BaHSI in P6_3mc was studied in HSE06, where its calculated smallest direct gap equals 5.025 eV.